First-principles data

1. Sc4BS3 (No. 65): DFT-PBEsol volume per atom 16.5 Å³ per atom